First-principles data

formula; symmetry; case; theory; remark; result
the reaction Ru(CH3CH)Cp(CO)2* → RuCp(CO)2* + CH3CH* on Ru(10-15); -; -; harmonic transition-state theory on r²SCAN+rVV10//rev-vdW-DF2; the same calculation in rev-vdW-DF2 missed its lab check on barriers; "log10 kf(200 °C) in s⁻¹ 12.7; log10 kf(300 °C) in s⁻¹ 12.7; log10 kf(400 °C) in s⁻¹ 12.6; log10 of the backward rate constant in site⁻¹ s⁻¹ at 300 °C and unit coverages -1.0"
α-GaN; -; interstitial Mg, in the lowest-energy configuration along its migration path; r²SCAN; "a rival form or path lies close; not checked against measurements"; "lowest of the three principal elastic dipole components, charge +2, Fermi level pinned to the VBM (positive = lattice dilation) 7.6 eV; intermediate principal value of the elastic dipole tensor (positive = expansive) for charge state +2, Fermi level at the VBM 17.4 eV; highest principal component of the elastic dipole tensor, P_max (charge state +2, Fermi level at the valence band maximum, positive for expansion of the host) 17.4 eV"
reaction SiH2Cl2* → SiH2Cl* + Cl* on Si-terminated CoSi2(111) precovered with 6.3 CH2CHCH2 per nm²; -; slab area 1.12 × 10⁻¹⁴ cm² per cell; harmonic transition-state theory on optB88-vdW//rev-vdW-DF2; "the same calculation in rev-vdW-DF2 missed its lab check on clean surfaces' barriers; the surface itself rearranges; the layer rearranges into a higher form than its reference, and a lower one may exist; the search may have missed a lower arrangement of the layer; only an estimate, as no saddle converged"; "log10 kf(200 °C) in s⁻¹ -63.9; log10 kf(300 °C) in s⁻¹ -50.9; log10 kf(400 °C) in s⁻¹ -41.7; log10 of the backward rate constant in site⁻¹ s⁻¹ at 300 °C and unit coverages -43.7"
monoclinic ZrO2; P21/c; interstitial Zr, charge -1, spin 1/2, about C1 symmetry, nucleus: Zr with 7 O at 2.14 to 2.31 Å and 1 Zr at 2.67 Å, with the most spin; PBEsol on HSE06 geometries; not checked against measurements; e²qQ/h (⁹¹Zr) 27.5 MHz
amorphous InGaZnO4 of low density (4.75 g/cm³); -; "O atom (bonded to 1 In, 1 Ga and 1 Zn; 2.61 Å from the defect) at interstitial H (charge +1; as a hydroxyl; nearest metals Ga at 2.4 Å, In at 2.6 Å, Zn at 2.8 Å, Ga at 3.2 Å and Zn at 3.3 Å)"; LAK on r²SCAN geometries; "such values missed their lab check; a learned potential made the glass"; nuclear quadrupole coupling constant C_Q of ¹⁷O 4.60 MHz
reaction [Zn(C2H8N2)(H2O)4]²⁺ ⇌ [Zn(C2H8N2)(OH)(H2O)2]⁺ + H2O + H⁺ in aqueous solution; -; ligand, in any protonation state: ethylenediamine; PBE0-D3(BJ)/SMD//B3LYP-D4 with no outer waters and a literature proton hydration energy; "the same calculation in ωB97M-V/SMD missed its lab check; the method's mean absolute error on like measurements is 4.1 log units"; acid dissociation constant (pKa) at 25 °C 8.9
the intrinsic stacking fault on (111) in a random fcc Al0.917Ga0.083 alloy; -; without segregation; RPBE on r²SCAN geometries; the same calculation in r2SCAN missed its lab check; excess energy of the fault per unit area 106 mJ/m²
iodine replacing one titanium atom 4.5 Å below the silicon-terminated (021) face of C49-TiSi2; -; axes a < c < b, I relaxes off the site; r²SCAN+rVV10 on rescaled rev-vdW-DF2 geometries; "the same calculation in rev-vdW-DF2 missed its lab check on pure metals; the real surface would probably be partly covered by its own adatoms; a host atom moved far off its site; metastable, as a structure with a displaced host atom lies over 1 eV lower"; incorporation energy of I in place of Ti (I supplied by gaseous HI minus ½ H2, displaced atom going to crystalline Ti) 6.93 eV
the aqueous cleavage of the Si-O bond of Si(NH2)3-OSiH3 (a cluster model of silicon oxynitride) by water (helped by H3PO4); -; 3 further explicit waters, etchant at 1 mol/L, associative path; ωB97M-V/SMD//B3LYP-D4; this method missed its lab check; "third-intermediate (adduct) electronic energy relative to the reactants at infinite separation -141.7 kJ/mol; ΔE_elec(separated reactants → TS4, H transfer) -120.7 kJ/mol; electronic energy of INT4 (adduct) relative to the separated reactants -127.9 kJ/mol; electronic energy of the fifth transition state relative to the separated reactants (Si-O forms and H transfer) -105.5 kJ/mol; ΔE_elec of the adduct Int5 relative to infinitely separated reactants -186.6 kJ/mol; electronic energy of the sixth transition state relative to the separated reactants (Si-O breaks and H transfer) -106.2 kJ/mol"
HF-mediated Si–Ge bond scission in the SiGe model cluster SiH(OH)2-GeH3 in water; -; associative attack at 1 molar etchant, with 3 more water molecules included explicitly; ωB97M-V/SMD//B3LYP-D4; "this method missed its lab check; the change with temperature is unreliable; ωB97M-V's barriers for Ge and SiGe are far above those from measured etch rates"; "Gibbs free energy of activation ΔG‡ at 80 °C for the greatest climb from the reactants or any previously reached minimum 63.5 kJ/mol; lg(k/s⁻¹) per bond from Eyring theory at 80 °C and c(etchant) = 1 mol/L 3.5"
amorphous HfO2 with 6.7 OH per nm²; -; "reaction C6H15OSi* + H* → C6H16OSi at a full inhibitor layer of butyl(dimethylamino)dimethylsilane (bound by SiMe2(nBu)(NMe2) + H* → SiC6H15* + C2H7N; 2.5 per nm²), 1.19 nm² cell"; r²SCAN+rVV10; "this method missed its lab check on layers' densities and losses; one patch of a glass that a learned potential made"; E_rxn, adsorbed final state 0.27 eV
amorphous mixed oxide of indium, gallium and zinc in the atomic proportions 5:1:3; -; "O atom (neighbours Ga at 1.84 Å (which has 4 O), In at 2.19 Å (6 O), In at 2.28 Å (6 O), Zn at 2.35 Å (5 O); 2.68 Å from the defect) at an O vacancy (charge +2; the missing O was bonded to 2 In and 1 Zn; nearest metals Zn at 2.2 Å, In at 2.3 Å, In at 2.7 Å, Zn at 3.2 Å and In at 3.3 Å), spectral broadening 1 eV, measured ZnO peak used as the energy calibration standard"; r²SCAN with half a core hole; "such values missed their lab check; a learned potential made the glass"; "O K-edge onset energy (σ = 0.25 Mb) 532.04 eV; intensity-weighted mean energy of the O K-edge absorption (528–548 eV) 538.22 eV; O K-edge XAS peak position (1st of 2 peaks) 534.6 eV; position of the 2nd of 2 oxygen K-edge absorption peaks 539.1 eV"
interstitial N at the metastable form of the coincidence interface of IrAl(110) with O-terminated α-quartz SiO2(0001); -; one solute atom per 1.27 nm², matched at 10:6 surface cells, rotated by 0°, SiO2 strained by 1.4% and -0.6%; RPBE; "not checked against measurements; an idealized interface, with no sites tried inside the SiO2; the partner has distorted; the clean interface may be only metastable"; segregation energy of the most favorable segregation site, with respect to an interstitial site in bulk IrAl (negative for binding) -3.36 eV
amorphous SiO2 slab bearing 4.1 surface Si-CH3 groups per nm²; -; "reaction SiMe3(NMe2) → SiMe3* + NMe2* (opening one of the surface's Si-O bonds; SiMe3(NMe2) = (dimethylamino)trimethylsilane), 1.45 nm² of surface per supercell"; optB88-vdW//r²SCAN+rVV10; "not checked against measurements; may include the release of crowding strain; one patch of a glass that a learned potential made; the slab may have a lower form"; ΔEr for forming the adsorbed products from the non-interacting reactants 0.62 eV
otherwise clean GaAs(001)-β2(2×4) surface; -; "reaction H2(g) + CH3* → H* + CH4(g) (exchange with a surface group; the molecule's H atom bonds to the surface group's C atom, and the rest of the molecule stays on the surface) at a surface Ga atom at the trench's edge, H bonded to a neighbouring As, A = 2.55 nm² per cell"; HSE06-D3(BJ)//r²SCAN+rVV10; not checked against measurements; "ΔE‡ (from the adsorbed state) 2.29 eV; ΔETS with reactants at infinite separation as reference 2.17 eV; energy barrier of the reverse surface reaction, from adsorbed products 2.70 eV; overall barrier height, largest energy difference between any state and a later, higher one, counting desorption 2.29 eV"
e + WF4(NH2) → NH2 + WF4+ + 2e (dissociative ionization, gas phase); -; -; B2GP-PLYP-D3(BJ)//ωB97X-D3(BJ); not checked against measurements; 0 K thermochemical threshold energy 12.61 eV